DFT results

At the transition-state theory on PBE0-D3(BJ) on r²SCAN+rVV10 geometries level, one H2O molecule in BPSG with an atomic ratio B:P:Si = 3:2:14 (modeled as Si28B6P4O75) (remark: not checked against measurements; the glass is a bond-switching model; uncertain by an order of magnitude or more; a real film may be far more permeable; in some cells a lower path may be missing) shows a base-10 logarithm of the dilute-gas permeability P in mol/(m s Pa) at 200 °C, median across 5 cells of -17.9, a base-10 logarithm of the dilute-gas permeability P in mol/(m s Pa) at 400 °C, median across 5 cells of -17.1 and a base-10 logarithm of the dilute-gas permeability P in mol/(m s Pa) at 900 °C, median across 5 cells of -16.4.
According to transition-state theory on r²SCAN+rVV10, one Kr atom in HfO2 in non-crystalline form (at the migration bottleneck of one model cell, inside a ring containing 5 Hf and 5 O, centre 0.69 Å from the nearest atom of the guest-free glass, minimum guest–host distance 2.53 Å (Kr–Hf)) (remark: not checked against measurements; a learned potential made the glass; bonds of the glass change; a lower path may be missing; uncertain by an order of magnitude or more; a real film may be far more permeable) has a decadic logarithm of the gas permeability coefficient in mol·m⁻¹·s⁻¹·Pa⁻¹ for that cell at infinite dilution and 25 °C of -125.9, a decadic logarithm of the gas permeability coefficient in mol·m⁻¹·s⁻¹·Pa⁻¹ for that cell at infinite dilution and 200 °C of -84.8 and a decadic logarithm of the gas permeability coefficient in mol·m⁻¹·s⁻¹·Pa⁻¹ for that cell at infinite dilution and 400 °C of -64.0.